a-In–Ga–Zn–O with cation ratio In:Ga:Zn = 1:3:6, Ga atom (bonded to 4 O; 3.75 Å from the defect) at interstitial H (charge +1; as a hydroxyl; nearest metals Ga at 2.4 Å, Zn at 2.4 Å, Ga at 2.6 Å, In at 2.9 Å and Ga at 3.1 Å); LAK on r²SCAN geometries (remark: such values missed their lab check; a learned potential made the glass); ⁷¹Ga quadrupole coupling C_Q (eQV_zz/h) -24.1 MHz
amorphous InGaZnO4 generated with a cooling rate of 270 K/ps, Ga atom (bonded to 4 O; 3.30 Å from the defect) at an O vacancy holding one H (charge +1; as H on metal; the missing O was bonded to 2 In and 2 Zn; nearest metals Zn at 2.0 Å, Zn at 2.0 Å, In at 2.1 Å, Zn at 3.2 Å and Ga at 3.3 Å); r²SCAN (remark: such values missed their lab check; a learned potential made the glass; includes a lasting rearrangement of the glass); ⁷¹Ga quadrupole coupling C_Q (eQV_zz/h) -14.3 MHz; asymmetry parameter η of the electric field gradient tensor 0.69